First-principles data

## CaPd2Si2 [I4/mmm], (100) face, slab thickness = 8.3 Å
DFT (LDA) results
remark: doubtful
density of states within about 0.2 eV of the Fermi energy: 0.600 states/eV per atom

## Si5Ge4Sn [Imm2]
DFT-PBE results
compression modulus: 69 GPa

## CuPt-ordered Ga0.5Al0.5As, (11-20) face, slab thickness = 6.0 Å
DFT-PBEsol results
electron affinity: 5.01 eV

## strontianite (strontium carbonate), (001) face, slab thickness = 4.2 Å
DFT-PBEsol results
ionization potential: 5.02 eV

## Mg2SnSiN4 [I-4], (100) surface, 9.4 Å film
DFT-PBEsol results
average nearest-neighbour interatomic distance: 1.865 Å
distance between the top and bottom atomic planes of the slab: 8.605 Å
smallest interatomic separation: 1.727 Å

## alpha′-CoFe, (110) face, slab thickness = 9.9 Å
DFT-PBEsol results
average nearest-neighbour interatomic distance: 2.397 Å
distance between the top and bottom atomic planes of the slab: 8.017 Å
smallest interatomic separation: 2.340 Å

## lonsdaleite (carbon) [P6_3/mmc], (10-10) face, d_slab = 17.4 Å, hydrogen termination
vdW-DF results
ionization potential: 3.28 eV

## CuAl7 [P2/m], Ga at the Al position (site 2 of 5), site fraction 1/28
r2SCAN+rVV10 results
energy of substitution: 0.16 eV